{"formula": "vacancy-compensated Ba-doped Hf₀.₅Zr₀.₅O₂ in the antipolar Pbca structure, 6.25% Ba on cation sites, 3.12% V_O on O sites", "case": "in-plane lattice fixed to the polar phase's (111) plane at -2% biaxial strain, most stable orientation of this phase, one Hf₁₅Zr₁₅Ba₂O₆₂ special quasirandom structure", "xc": "r2SCAN+rVV10", "mean Bader charge of Ba [e]": 1.54, "mean Bader charge of Hf [e]": 2.71, "mean Bader charge of Zr [e]": 2.67, "mean Bader charge of O [e]": -1.35}
{"formula": "polar o-HfO₂ with 6.25% of the cations replaced by Ba and 3.12% of the O sites left vacant as compensation", "case": "in-plane lattice fixed to the polar phase's (111) plane at -2% biaxial strain, most stable orientation of this phase, one Hf₃₀Ba₂O₆₂ special quasirandom structure", "xc": "r2SCAN+rVV10", "mean Bader charge of Ba [e]": 1.52, "mean Bader charge of Hf [e]": 2.71, "mean Bader charge of O [e]": -1.36}